## amorphous SiO2 with 4.1 OH per nm², reaction [C4H9O3P]H* + Ru(EtCp)(dmpd) → [C4H9O3P]Ru(EtCp)* + Hdmpd (Ru(EtCp)(dmpd) = (2,4-dimethylpentadienyl)(ethylcyclopentadienyl)ruthenium) at a full inhibitor layer of butylphosphonic acid (bound by BuPO3H2 + OH* → PC4H10O3* + H2O; 3.4 per nm²), 1.45 nm² cell
r2SCAN+rVV10 results
remark: an unconfirmed saddle; one patch of a glass that a learned potential made; the slab has a lower form
Bader charge of the reacting O atom at the transition state: -1.43 e
Bader charge of the reacting H atom at the transition state: 0.63 e
Bader charge of the reacting Ru atom at the transition state: 0.74 e
Bader charge of the reacting C atom at the transition state: -0.11 e

## monoclinic HfO2(010) between Pt(111) electrodes, Pt atom (bonded to 12 Pt at 2.74 to 2.85 Å; 4.6 Å into the electrode from the electrode's outer plane) in a stack
LAK ΔSCF on r2SCAN geometries results
remark: atoms' shifts narrowly missed their lab check; one small model of the interface
core-level Pt 4f binding-energy shift (relative to the mean line inside the electrode): -0.01 eV

## the reaction MoCl4(g) + 4/3 (CH3)3CNH2(g) → Mo(s) + 4/3 CH3C(CH2)CH3(g) + 2/3 N2(g) + 4 HCl(g)
optB88-vdW//rev-vdW-DF2 results
remark: this method missed its lab check, putting depositions too far uphill
electronic reaction energy: 2.72 eV
reaction free energy with each gas at 1 bar (200 °C): -0.16 eV
reaction free energy with each gas at 1 bar (300 °C): -0.65 eV
reaction free energy with each gas at 1 bar (400 °C): -1.14 eV

## wurtzite GaN alloyed with Sr and Si at 4.17% and 4.17% of the cation sites, respectively, unstressed, disorder represented by a single Ga44Sr2Si2N48 quasirandom cell
r2SCAN+rVV10 results
remark: this method missed its lab check
optical permittivity perpendicular to c: 5.44
optical permittivity along c: 5.59